At the r²SCAN level, EuSO4 (space group P21/c) shows an average volume per atom of 13 A^3/atom.